DFT results

Al$_7$Ge$_6$Si$_3$Te$_8$ (0001) (R3m, #160) by optB86b-vdW → E$_{surf}$ 0.15 J m⁻²
Ba2CeThO6 (P21/c), (110) surface by DFT (r2SCAN) → E$_{surf}$ 0.84 J m⁻²
Ca$_7$AgZn$_8$O$_{16}$ (012) (Pm, #6) by DFT (r2SCAN) → E$_{surf}$ 1.07 J m⁻²
Ag$_2$SiTe$_3$ (010) (Cc, #9) by DFT (r2SCAN) → E$_{surf}$ 0.27 J m⁻²
Mn$_2$Cu$_2$Sn$_3$ (101) (Pnma, #62) by DFT (r2SCAN) → E$_{surf}$ 0.83 J m⁻²
ordered Sn$_{0.5}$Si$_{0.5}$S$_2$ (001) (I-4, #82) by DFT (r2SCAN) → E$_{surf}$ 0.59 J m⁻²
HfZr$_2$N$_3$ (110) (I4/mmm, #139) by DFT (PBEsol) → E$_{surf}$ 1.63 J m⁻²
ScGa$_3$Al$_2$ (0001) (P-3m1, #164) by DFT (r2SCAN) → E$_{surf}$ 0.78 J m⁻²
MnHfO3 (R3c), (01-12) surface by DFT (r2SCAN) (remark: may be polar) → E$_{surf}$ 1.50 J m⁻²
TaMoN$_2$ (20-21) (P3m1, #156) by DFT (r2SCAN) → E$_{surf}$ 2.63 J m⁻²
MoSn16Ge15Si31As (P1), (110) surface by DFT (r2SCAN) (remark: may be polar) → E$_{surf}$ 1.13 J m⁻²
Sc2TiCO2 (P63/mmc), (10-12) surface by DFT (r2SCAN) → E$_{surf}$ 1.62 J m⁻²
MnRu$_{15}$ZnGe$_{15}$ (01-12) (R3, #146) by DFT (r2SCAN) → E$_{surf}$ 1.90 J m⁻²
Y$_5$As$_4$Te (010) (Immm, #71) by r²SCAN+rVV10 → E$_{surf}$ 0.78 J m⁻²
Al$_3$BC$_3$ (0001) (P-3c1, #165) by DFT (r2SCAN) (remark: may be polar) → E$_{surf}$ 2.18 J m⁻²
In$_5$Te (10-10) (P-3m1, #164) by r²SCAN+rVV10 (remark: perhaps lowered by a distortion) → E$_{surf}$ 0.48 J m⁻²
Y$_2$Te$_3$ (0001) (R-3m, #166) by DFT (r2SCAN) → E$_{surf}$ 0.03 J m⁻²
WTeO6 (R-3), (0001) surface by DFT (r2SCAN) (remark: may be polar) → E$_{surf}$ 1.36 J m⁻²
Ba$_2$PdHO$_2$ (110) (Immm, #71) by r²SCAN+rVV10 → E$_{surf}$ 0.72 J m⁻²
Ir2GeSi (P21/c), (10-1) surface by DFT (r2SCAN) → E$_{surf}$ 1.62 J m⁻²
Li3Sb(OH)6Cl2 (P63mc), (0001) surface by r²SCAN+rVV10 → E$_{surf}$ 0.29 J m⁻²
hexagonal Ti$_5$Si$_3$ (10-11) by DFT (r2SCAN) → E$_{surf}$ 2.36 J m⁻²
BaSc$_4$OsIrIn (010) (Cmcm, #63) by r²SCAN+rVV10 → E$_{surf}$ 0.30 J m⁻²
Lu$_8$O$_{11}$ (-131) (P1, #1) by DFT (r2SCAN) (remark: may be polar) → E$_{surf}$ 1.10 J m⁻²
Cu$_4$GeS$_4$ (101) (P2$_1$/c, #14) by DFT (r2SCAN) → E$_{surf}$ 0.44 J m⁻²
Sc2Hf2Hg2InB8 (P3m1), (0001) surface by DFT (r2SCAN) → E$_{surf}$ 0.19 J m⁻²
Y$_2$ThNi$_2$ (114) (Immm, #71), treated as non-magnetic by DFT (r2SCAN) → E$_{surf}$ 1.17 J m⁻²
La$_3$Lu$_3$MoSb$_2$ (21-30) (P-62m, #189) by DFT (PBEsol) → E$_{surf}$ 1.00 J m⁻²
RhIr (0001) (P-6m2, #187) by DFT (r2SCAN) → E$_{surf}$ 2.30 J m⁻²
LiMnPd$_{14}$S$_{16}$ (101) (Cm, #8) by DFT (r2SCAN) → E$_{surf}$ 0.93 J m⁻²
AcNi2As2 (P21/m), (20-1) surface, no spin by DFT (r2SCAN) → E$_{surf}$ 1.00 J m⁻²
Sr$_{16}$Bi$_8$AuSc$_7$O$_{48}$ (11-1) (P-1, #2) by DFT (r2SCAN) → E$_{surf}$ 1.17 J m⁻²